According to transition-state theory on HSE06-D3(BJ)//r²SCAN+rVV10, MoCl5 adsorbed on a full inhibitor layer of HCOOH (bound by HCOOH + NH2* → CHO2* + NH3; 4.3 per nm²) on amorphous Si3N4 with 4.3 NH2 and 4.3 NH per nm² (1.16 nm² cell) (remark: not checked against measurements; one patch of a glass that a learned potential made; the slab has a lower form; with estimated vibrations) has an Arrhenius activation energy for molecular desorption (400 °C) of 1.16 eV, a log10 of the molecular desorption rate constant in s⁻¹ at 250 °C of 6.4, a log10 of the molecular desorption rate constant in s⁻¹ at 400 °C of 9.0 and a log10 of the molecular desorption rate constant in s⁻¹ at 550 °C of 10.5.
At the transition-state theory on rev-vdW-DF2//r²SCAN+rVV10 level, HfI4 adsorbed on a full inhibitor layer of butanethiol (bound by BuSH → C4H9* + S* + ½ H2; 2.7 per nm²) on clean (110) surface of tungsten (lateral cell area: 1.48 nm²) (remark: not checked against measurements; with estimated vibrations) shows an Arrhenius activation energy for molecular desorption (250 °C) of 0.52 eV, a log10 of the molecular desorption rate constant in s⁻¹ at 150 °C of 11.7 and a log10 of the molecular desorption rate constant in s⁻¹ at 250 °C of 12.9.
According to transition-state theory on rev-vdW-DF2//r²SCAN+rVV10, HfCl4 adsorbed on a full inhibitor layer of ethanol (bound by EtOH → C2H5O* + ½ H2; 4.2 per nm²) on clean (111) surface of platinum (lateral cell area: 1.67 nm²) (remark: not checked against measurements; the reference layer relaxed to a lower form; with estimated vibrations) has an Arrhenius activation energy for molecular desorption (250 °C) of 1.16 eV, a log10 of the molecular desorption rate constant in s⁻¹ at 150 °C of 3.3, a log10 of the molecular desorption rate constant in s⁻¹ at 250 °C of 6.0 and a log10 of the molecular desorption rate constant in s⁻¹ at 350 °C of 7.8.
According to transition-state theory on rev-vdW-DF2//r²SCAN+rVV10, tetrakis(dimethylamido)hafnium adsorbed on a full inhibitor layer of pyridine (bound by pyridine → C5H4N* + H*; 3.8 per nm²), less one molecule per cell, on bare C54-TiSi2(001) (1.57 nm² cell) (remark: not checked against measurements; the slab has a lower form; with estimated vibrations) has an Arrhenius activation energy for molecular desorption (250 °C) of 0.72 eV, a log10 of the molecular desorption rate constant in s⁻¹ at 150 °C of 10.5 and a log10 of the molecular desorption rate constant in s⁻¹ at 250 °C of 12.2.
At the transition-state theory on rev-vdW-DF2//r²SCAN+rVV10 level, methoxo(methyl)bis(methylcyclopentadienyl)hafnium adsorbed on amorphous Ta2O5 with 4.7 OH per 100 Å² of surface (lateral cell area: 1.27 nm²) (remark: not checked against measurements; one patch of a glass that a learned potential made; the adsorbed molecule has a nearly broken bond; the slab has a lower form) shows an Arrhenius activation energy for molecular desorption (250 °C) of 1.50 eV, a log10 of the molecular desorption rate constant in s⁻¹ at 150 °C of 3.9, a log10 of the molecular desorption rate constant in s⁻¹ at 250 °C of 7.3, a log10 of the molecular desorption rate constant in s⁻¹ at 350 °C of 9.6 and a log10 of the molecular desorption rate constant in s⁻¹ at 450 °C of 11.3.
At the transition-state theory on r²SCAN+rVV10 level, tricarbonyl(1,3-cyclohexadiene)ruthenium adsorbed on a full inhibitor layer of ethanol (bound by EtOH → C2H5O* + ½ H2; 5.7 per nm²), less one molecule per cell, on clean (0001) surface of ruthenium (lateral cell area: 1.57 nm²) (remark: not checked against measurements; it binds more strongly between the inhibitors; with estimated vibrations) shows an Arrhenius activation energy for molecular desorption (250 °C) of 0.57 eV, a log10 of the prefactor of molecular desorption in s⁻¹ at 250 °C of 18.1, a log10 of the molecular desorption rate constant in s⁻¹ at 150 °C of 11.3 and a log10 of the molecular desorption rate constant in s⁻¹ at 250 °C of 12.6.
According to transition-state theory on r²SCAN+rVV10, bis(2,4-dimethylpentadienyl)ruthenium adsorbed on a full inhibitor layer of bis(dimethylamino)dimethylsilane (bound by SiMe2(NMe2)2 + H* → SiC4H12N* + C2H7N; 0.7 per nm²) on SiOCH model surface of methylated a-SiO2 (2.8 Si-CH3/nm², 1.4 OH/nm²) (lateral cell area: 1.45 nm²) (remark: not checked against measurements; one patch of a glass that a learned potential made; the slab may have a lower form; with estimated vibrations) has an Arrhenius activation energy for molecular desorption (250 °C) of 0.62 eV, a log10 of the prefactor of molecular desorption in s⁻¹ at 250 °C of 18.9, a log10 of the molecular desorption rate constant in s⁻¹ at 150 °C of 11.6 and a log10 of the molecular desorption rate constant in s⁻¹ at 250 °C of 13.0.
According to transition-state theory on optB88-vdW//r²SCAN+rVV10, HfCl4 adsorbed on a full inhibitor layer of (dimethylamino)trimethylsilane (bound by SiMe3(NMe2) → SiC5H14N* + ½ H2; 2.0 per nm²) on bare Co(0001) (1.47 nm² cell) (remark: not checked against measurements; it binds more strongly between the inhibitors; with estimated vibrations) has an Arrhenius activation energy for molecular desorption (250 °C) of 0.67 eV, a log10 of the molecular desorption rate constant in s⁻¹ at 150 °C of 8.5, a log10 of the molecular desorption rate constant in s⁻¹ at 250 °C of 10.0 and a log10 of the molecular desorption rate constant in s⁻¹ at 350 °C of 11.0.
At the transition-state theory on r²SCAN+rVV10 level, MoO2Cl2 adsorbed on a full inhibitor layer of butanethiol (bound by BuSH + OH* → C4H9S* + H2O; 4.1 per nm²), less one molecule per cell, on native oxide of molybdenum, modeled as amorphous MoO3 with 4.1 OH per nm² (lateral cell area: 1.46 nm²) (remark: not checked against measurements; one patch of a glass that a learned potential made; with estimated vibrations) shows an Arrhenius activation energy for molecular desorption (400 °C) of 0.92 eV, a log10 of the prefactor of molecular desorption in s⁻¹ at 400 °C of 17.1, a log10 of the molecular desorption rate constant in s⁻¹ at 250 °C of 8.2, a log10 of the molecular desorption rate constant in s⁻¹ at 400 °C of 10.2 and a log10 of the molecular desorption rate constant in s⁻¹ at 550 °C of 11.4.
At the transition-state theory on rev-vdW-DF2//r²SCAN+rVV10 level, HfCl4 adsorbed on a full inhibitor layer of 1,3-dimethylimidazol-2-ylidene (bound by IMe → C5H7N2* + ½ H2; 3.4 per nm²) on clean (111) surface of copper (lateral cell area: 1.48 nm²) (remark: not checked against measurements; the adsorbed precursor has a lower state, perhaps behind a barrier; with estimated vibrations) shows an Arrhenius activation energy for molecular desorption (250 °C) of 0.54 eV, a log10 of the molecular desorption rate constant in s⁻¹ at 150 °C of 10.4, a log10 of the molecular desorption rate constant in s⁻¹ at 250 °C of 11.7 and a log10 of the molecular desorption rate constant in s⁻¹ at 350 °C of 12.5.
At the transition-state theory on optB88-vdW//r²SCAN+rVV10 level, MoCl5 adsorbed on a full inhibitor layer of thiophene (bound by thiophene → C4H3S* + ½ H2; 3.9 per nm²), less one molecule per cell, on pristine TiN(100) (lateral cell area: 1.78 nm²) (remark: not checked against measurements; its electronic state is in doubt; with estimated vibrations) shows an Arrhenius activation energy for molecular desorption (400 °C) of 3.49 eV, a log10 of the molecular desorption rate constant in s⁻¹ at 250 °C of -14.4, a log10 of the molecular desorption rate constant in s⁻¹ at 400 °C of -6.9 and a log10 of the molecular desorption rate constant in s⁻¹ at 550 °C of -2.1.
At the transition-state theory on r²SCAN+rVV10 level, ethanol adsorbed on hydroxylated monoclinic ZrO2(-111) facet bearing 4.5 bridging OH groups per square nanometer (lateral cell area: 1.33 nm²) (remark: not checked against measurements; includes a rearrangement of the surface) shows an Arrhenius activation energy for molecular desorption (250 °C) of 1.31 eV, a log10 of the prefactor of molecular desorption in s⁻¹ at 250 °C of 17.2, a log10 of the molecular desorption rate constant in s⁻¹ at 150 °C of 1.5, a log10 of the molecular desorption rate constant in s⁻¹ at 250 °C of 4.5, a log10 of the molecular desorption rate constant in s⁻¹ at 350 °C of 6.5 and a log10 of the molecular desorption rate constant in s⁻¹ at 450 °C of 8.0.